Calculated properties

| Crystal | Symmetry | System | Method | Remark | Result |
|---|---|---|---|---|---|
| amorphous ternary oxide containing indium and zinc in a mole ratio of 1 to 2 | - | Zn atom (bonded to 5 O; to 4 O without the defect; 3.92 Å from the defect) at interstitial H (charge -1; as H on metal; nearest metals Zn at 1.6 Å, In at 1.8 Å, Zn at 2.4 Å, Zn at 2.9 Å and Zn at 3.1 Å) | r2SCAN meta-GGA | such values missed their lab check; a learned potential made the glass; usually not the lowest form at this charge; the sign means little, as η is near 1 | ⁶⁷Zn quadrupole coupling constant (C_Q) -23.8 MHz; EFG asymmetry parameter η 0.94 |
| one Nb atom on suspended single-layer 1H-MoSe$_{2}$ with a vacancy cluster of one Mo plus three nearest-neighbour Se atoms, cut from the top face | - | - | rev-vdW-DF2 on r2SCAN+rVV10 geometries | the same calculation in r2SCAN+rVV10 missed its lab check | binding energy at the most stable site, relative to the free atom (positive = bound) 8.52 eV; ΔE$_{TS}$ for atom permeation, referenced to the gas-phase atom -8.23 eV; energy at the most stable site relative to an adatom on the pristine sheet -6.06 eV; energy of the penetration transition state referenced to the adatom on the pristine sheet -5.77 eV |
| adsorbed CH$_{3}$I on Al-terminated Ni$_{2}$Al$_{3}$(10$\bar{1}$1) | - | - | detailed balance with unit sticking on RPBE//rev-vdW-DF2 | the same calculation in rev-vdW-DF2 missed its lab check on binding energies | log10(k$_{d}$/s⁻¹) for desorption at 200 °C 13.0; log10(k$_{d}$/s⁻¹) for desorption at 300 °C 13.2; log10(k$_{d}$/s⁻¹) for desorption at 400 °C 13.3 |
| amorphous form of In$_{2}$O$_{3}$ | - | In atom (bonded to 5 O at 2.05 to 2.25 Å), non-defective cell, melt-quench realization 7 | r2SCAN meta-GGA | such values missed their lab check, which had only other elements; a learned potential made the glass; the sign means little, as η is near 1 | indium-115 quadrupolar coupling C_Q -206 MHz; EFG asymmetry parameter η 0.97 |
| monoclinic hafnium oxide | - | complex formed by an aluminum-for-hafnium substitution and an oxygen monovacancy (Al$_{Hf}$–V$_{O}$), on O bonded to 3 Hf at 2.08 Å on average, magnetization 1 μB per cell at charge +2 and 0 μB per cell at charge +1, not the lowest-energy form at charge +1 | HISS | the host also self-traps holes; from an extrapolated curve; such barriers missed their lab check, and real ones can be far lower | classical barrier for hole capture at charge state +1 (configuration-coordinate diagram) 0.06 eV; Marcus barrier for hole capture in charge state +1 0.05 eV |
| wurtzite ZnO with yttrium substituted on 4.17% of cation sites and a compensating cation-vacancy concentration of 2.08% of cation sites | - | no applied stress, one quasirandom Zn$_{45}$Y$_{2}$O$_{48}$ supercell, single-domain homogeneous reversal by way of the h-BN-type structure | r2SCAN meta-GGA | the same calculation in r2SCAN+rVV10 missed its lab check; includes an atom's hop to another site; real films switch at far lower fields | forward-switching intrinsic E$_{c}$, from the steepest gradient of the energy–polarization path 19.8 MV/cm; intrinsic coercive field for backward switching, from the steepest slope of the energy path 19.3 MV/cm |
| YF$_{3}$(010) carrying one additional YF$_{3}$ formula unit | - | reaction Y(CH3)3* → Y(CH3)3(g) at the added Y atom (originally bonded to 6 F), surface area of 1.66 nm² per cell | r2SCAN+rVV10 | not checked against measurements | E$_{des}$ of the etch product 2.68 eV |
| bare Ir(111) | - | C atom (in C10H9Co2O4; bonded to O and Co, and to Ir of the surface; one of 2 alike) of reacted dicobalt hexacarbonyl tert-butylacetylene (split into C10H9Co2O4 (on Ir), 2 × CO (on Ir) and H (on Ir)), coverage 0.63 per nm² | PBEsol ΔSCF on r2SCAN+rVV10 geometries | its lab check passed, but had no case like this; other products may be lower | C 1s binding energy (referenced to the Fermi level, calibrated to one measured line) 285.70 eV |
| Pd(111) (clean surface) | - | surface Pd atom (bonded to H and 9 Pd, and to Si of the adsorbate; 0.1 Å above the adsorbate-free surface's top heavy atom; one of 2 alike) beside the adsorbed product of the step SiH4 → SiH3* + H*, surface concentration Γ = 0.95 nm⁻² | r2SCAN ΔSCF on r2SCAN+rVV10 geometries | its lab check passed, but had no case like this; the product may have lower forms | Pd 3d5/2 binding energy (referenced to the Fermi level, calibrated to one measured line) 336.04 eV; binding energy offset of the palladium 3d5/2 photoemission peak from the substrate's own peak 0.95 eV; initial-state term of ΔE$_{B}$(Pd 3d5/2) relative to the substrate line 0.63 eV; relaxation contribution to the Pd 3d5/2 chemical shift with respect to the substrate peak 0.32 eV |
| rutile germanium dioxide | P4$_{2}$/mnm | gold-for-germanium substitution (Au$_{Ge}$), charge -1, spin 1, about D2h symmetry, nucleus: Ge with 6 O at 1.84 to 1.91 Å, 3.44 Å from the atom with the most spin, mean of 4 alike | DD-PBE0 on HSE06 geometries | the isotropic part lacks core polarization | isotropic component of the germanium-73 hyperfine tensor -0.41 MHz; b(⁷³Ge) (hyperfine tensor with A∥ = a + 2b) -0.12 MHz |
| aqueous cleavage of the Si-Si bond of Si(OH)-Si at a corner of a ten-atom cage cut from silicon and capped with H, as on a (111) face (a cluster model of silicon) by water (helped by H3PO4) | - | 1 M etchant, 3 more waters treated explicitly, associative channel, distinct from the lowest-lying path found | ωB97M-V/SMD//B3LYP-D4 | this method missed its lab check; the vibrations don't confirm a saddle | Gibbs free energy barrier at 25 °C (largest rise from the reactants or any preceding minimum) 112.2 kJ mol⁻¹ |
| hydroxylated α-cristobalite SiO$_{2}$(101) (single silanols, 4.9 OH/nm²) | - | those unreacted O-H bonds that were held in place (5 per cell) around the step O-HfCl(OH)2* + H2O → O-Hf(OH)3* + HCl (earlier: HfCl4 binds at O-H and loses Cl as HCl, then H2O replaces the grafted group's Cl with OH, releasing HCl (twice)), in-plane cell area of 1.6 nm² | finite-field PBEsol | not checked against measurements; each bond is taken as a local mode | total infrared stretching intensity before the reaction step, polarised perpendicular to the surface 321 km/mol |
| β-Si3N4(0001) with 6.0 NH2 and 6.0 NH per nm² | - | Si atom (in C2H10N3Si; bonded to H and 2 N, and to N of the surface) of the adsorbed product of the step N-SiH(NMe2)2* + N2H4 → N-SiH(NMe2)(NHNH2)* + HNMe2 (earlier: SiH(NMe2)3 binds at N-H and loses NMe2 as HNMe2), coverage 0.67 per nm² | PBEsol ΔSCF on r2SCAN+rVV10 geometries | not checked against measurements; the product may have lower forms | Si 2p3/2 XPS binding-energy shift relative to Si bonded to H and 3 N in SiH(NMe2)3 vapour -1.05 eV |
| amorphous ternary oxide containing gallium and zinc in a mole ratio of 1 to 2 | - | O atom (bonded to 1 Ga and 2 Zn; 2.83 Å from the defect) at interstitial H (charge +1; as a hydroxyl; nearest metals Zn at 2.3 Å, Zn at 2.4 Å, Ga at 2.5 Å, Zn at 2.5 Å and Zn at 2.5 Å) | LAK on r2SCAN geometries | such values missed their lab check; a learned potential made the glass | ¹⁷O quadrupolar coupling constant C_Q 4.91 MHz |
| rutile SnO2 | P42/mnm | Ag on Sn's site, net spin 0 μB at charge +1 and 1 μB at charge 0 | HISS | a lower electronic state was found; such values missed their lab check | vertical photoluminescence energy for electron capture at charge +1 1.84 eV; E$_{opt}$ (vertical), electron photoionization to the conduction band from charge 0 3.80 eV; vertical emission energy for radiative capture of a hole by the defect in charge state 0 0.25 eV; vertical optical transition energy for hole ionization at q = +1 2.21 eV |
| bare hexagonal La2O3(0001) | - | surface O atom (bonded to 4 La; 0.9 Å below the adsorbate-free surface's top heavy atom) beside reacted HCl (split into Cl (on La) and H (on O)), coverage 0.83 per nm² | HSE06 ΔSCF on r2SCAN+rVV10 geometries | its lab check passed, but had no case like this; the substrate's O line converged slowly; other products may be lower; a little less sure, as it converged slowly | binding energy offset of the oxygen 1s photoemission peak from the substrate's own peak -0.11 eV |
| substitutional Hf on the Zr site in amorphous Ni$_{50}$Zr$_{50}$ | - | mean of the per-site values | PBEsol on r2SCAN geometries | the same calculation in r2SCAN missed its lab check; a learned potential made the glass; only 2 sites gave a value; sites were chosen for an easy hop of the host's atom | vacancy-mechanism activation energy referenced to Zr self-diffusion, ΔE$_{m}$ − E$_{b}$ with E$_{b}$ positive for attraction 0.09 eV |
| clean InAs(001) beta2(2x4) | - | reaction AsH2C(CH3)3(g) → AsHC(CH3)3* + H* (dissociative adsorption) at the two atoms of one dimer (bare As and bare As), first-layer dimer, supercell area 2.96 nm² | HSE06-D3(BJ)//r2SCAN+rVV10 | r2SCAN+rVV10 missed its lab check on barriers; the adsorbed state is at another site | activation energy from the adsorbed state 1.59 eV |
| WSSe bilayer at 50% of the way from AbA BcB to AbA CaC stacking, upper layer Se-W-S and lower layer S-W-Se (bottom to top) | - | +4% in-plane biaxial strain, sites labeled bottom to top, uppercase for anions and lowercase for cations | optB86b-vdW | not checked against measurements; sensitive to the choice of valence shells | relative energy with respect to AbA BcB stacking 16.75 meV per unit cell; d$_{int}$ (distance between the layers' facing atomic planes) 3.304 angstrom |
| transition state of the gas-phase oxidative addition Ru(Me-amd)2(CO) + N2H4 → Ru(Me-amd)2(NH2)2(CO) | - | singlet path; Me-amd: N,N'-dimethylacetamidinate | ωB97X-D3(BJ) | spin-contaminated | length of the N-N bond being cleaved 1.97 angstrom; breaking N···N Mayer bond order 0.53; shorter forming Ru-N bond length 2.14 angstrom; Mayer bond order of the shorter forming Ru-N bond 0.56; d(Ru-N), longer forming bond 2.41 angstrom; Ru-N MBO at the longer forming bond 0.45 |
| amorphous In-Ga oxide (In:Ga = 1:1) | - | Ga atom (with a share of the trapped electrons; neighbours O at 1.85, 1.87 and 1.94 Å; nearest metal Ga at 2.45 Å; 1.4 Å from the defect) at an O vacancy (charge 0; the missing O was bonded to 3 Ga; nearest metals Ga at 1.4 Å, Ga at 1.9 Å, Ga at 2.3 Å, In at 3.4 Å and Ga at 3.7 Å) | r2SCAN meta-GGA | a learned potential made the glass | gain ΔN$_{s}$ in sphere-integrated s-state occupation, referenced to the same atom in the defect-free system 0.06 |
| clean (100) surface of germanium with p(2×2) ordering of buckled dimers | - | C atom (bonded to H and 2 C) of intact adsorbed pyrrole, surface concentration Γ = 0.78 nm⁻² | r2SCAN on r2SCAN+rVV10 geometries | less sure, as electrons probably drifted into a level that the hole pulls down | final-state partial charge on C from Bader analysis, including the charge of the core hole -1.21 e; screening electrons gained by the adsorbate with the core hole (Bader count, which overstates charge transfer) 0.29 |
| amorphous CaMgSi$_{2}$O$_{6}$ network | - | reaction Mg-O + NH3 → Mg-NH2 + H-O of one molecule with one Mg-O bond, at one 2.19 Å bond picked as typical, with the attacked Mg bonded to 6 O, and the leaving O to 1 Si, 2 Mg and 1 Ca at angles of 93°, 113° and 138° to the bond | transition-state theory on r2SCAN+rVV10 | not checked against measurements; a learned potential made the glass; other bonds change too; includes the molecule's move from another atom, where it may react more easily; no tunnelling or back reaction | log10 of the frequency factor in s⁻¹ at 25 °C, zero-point term included 14.3; log10 of the frequency factor in s⁻¹ at 400 °C, zero-point term included 13.0; log10 of the frequency factor in s⁻¹ at 900 °C, zero-point term included 12.5 |
| Al(CH$_{3}$)$_{2}$Cl on RuAl(100) with Al termination and an O precoverage of 16.7 per nm² | - | in-plane cell area 1.07 nm² | rev-vdW-DF2 | the surface itself rearranges; the layer rearranges into a lower form than its reference; it may split as it lands; the layer has a lower arrangement that the search missed | minimum Al-Al bond length between adsorbate and surface 3.17 angstrom; shortest interfacial Cl–Al bond, adsorbate Cl to surface Al 2.26 angstrom; Al–C bond length in the adsorbate 1.96 angstrom; Al–Cl bond length in the adsorbate 2.43 angstrom |
| F⁻ formation from gaseous TiF$_{4}$(AsH$_{3}$) by electron-induced ion-pair dissociation, leaving TiF$_{3}$(AsH$_{3}$)⁺ | - | - | CCSD(T)//ωB97X-D3(BJ) | not checked against measurements; some of this molecule's thresholds have a large triples correction | 0 K thermochemical threshold energy 9.57 eV |
| zinc-blende GaAs | F-43m | Mg on Ga's site next to Si on Ga's site, charge 0, atom: Si with 4 As at 2.35 to 2.40 Å, part of the defect | PBEsol ΔSCF on r2SCAN geometries | such values missed their lab check; one k-point can split like atoms by about 0.3 eV; the frozen core may make Si's shifts 10 to 20% too large; less sure, as charge may have moved towards the hole | Si 2p XPS chemical shift vs. Si on the Ga site (q = +1) -0.25 eV |
| amorphous Si$_{2}$N$_{2}$O with NH$_{2}$, OH and NH surface densities of 1.7, 3.4 and 3.4 nm⁻², respectively | - | etch step (*N)(*O)2SiF + HF(g) → (*O)2SiF2 + *NH (HF breaking the Si-N back bond), at the Si initially bonded to F (1.59 Å), O (1.62 Å), O (1.62 Å) and N (1.70 Å), breaking its 1.70 Å bond, 1.18 nm² cell | rev-vdW-DF2//r2SCAN+rVV10 | not checked against measurements; one patch of a glass that a learned potential made; one site of one small amorphous model; the surface is metastable, as it has a lower form | pre-reaction adsorption energy (negative = favorable) -0.79 eV |
| hafnon (hafnium silicate) | - | complex formed by a fluorine-for-oxygen substitution and a fluorine-for-oxygen substitution (F$_{O}$–F$_{O}$), charge +1, spin 1/2, about C2 symmetry, nucleus: Si with 2 O at 1.63 Å and 2 F at 1.79 Å, with the most spin | PBEsol on HSE06 geometries | this charge is never the stable one; the isotropic part lacks core polarization | isotropic hyperfine constant a(²⁹Si) -1302 MHz; anisotropic HF interaction constant b for ²⁹Si (defined by A∥ = a + 2b) -47.6 MHz |
| 4H-silicon carbide | P6$_{3}$mc | complex formed by an arsenic-for-silicon substitution and a chlorine-for-carbon substitution (As$_{Si}$–Cl$_{C}$), hk pair with h on the Si sublattice and k on the C sublattice, net magnetic moment 1 μB when the charge is +3 and 0 μB when it is +2 | HISS | the pair isn't bound at some charges; such values missed their lab check | lattice relaxation energy in charge state +3, starting from the relaxed structure of charge state +2 0.59 eV; S (q = +3, from the q = +2 geometry) 19; ħω_eff, charge state q = +3, along the +3/+2 configuration coordinate 28 meV; lattice relaxation energy in charge state +2, starting from the relaxed structure of charge state +3 0.57 eV; S (q = +2, from the q = +3 geometry) 14; ħω_eff, charge state q = +2, along the +3/+2 configuration coordinate 37 meV |
| Si(100)-(2×1), with one H on each dimer atom | - | band of the antisymmetric Hf-O stretch of O bonded to C and Hf (mixed with the O-C stretch of CH3 bonded to O; one mode per cell) at the reacting site after the step Si-H* + Hf(OMe)4 → Si-Hf(OMe)3* + MeOH, 1.2 nm² cell | rev-vdW-DF2 | the product may have lower forms | mean bond length ⟨r⟩ of the stretching bonds 1.913 angstrom |
| palladium silicide | P$\bar{6}$2m | Fe$_{2}$P-type phase, stretched in the [2$\bar{1}$$\bar{1}$0] direction under uniaxial stress conditions | r2SCAN meta-GGA | - | length of the most stretched Pd–Si bond at 12.5% tensile strain 2.952 angstrom; length of the most stretched Pd–Si bond at 13.8% tensile strain 2.997 angstrom; length of the most stretched Pd–Si bond at 14.3% tensile strain 3.018 angstrom; length of the most stretched Pd–Si bond at 15% tensile strain 3.042 angstrom; length of the most stretched Pd–Si bond at 17.5% tensile strain 3.151 angstrom |
| Al$_{2}$O$_{3}$ on a 4H-SiC(0001) substrate | - | Si atom (bonded to 1 H at 1.79 Å and 4 C at 1.90 to 1.95 Å; bonded to the added H; 5.8 Å into the 4H-SiC from the interface at the Si face (0001) of 4H-SiC) at interstitial H (charge -1; 5.2 Å into the 4H-SiC from the interface at the Si face (0001) of 4H-SiC) in a stack | r2SCAN ΔSCF on HSE06 geometries | atoms' shifts narrowly missed their lab check; one small model of the interface; the frozen core made Si's shifts 12% too large in test molecules | ΔE$_{B}$(Si 2p) relative to the mean E$_{B}$ inside the 4H-SiC without the defect -0.51 eV |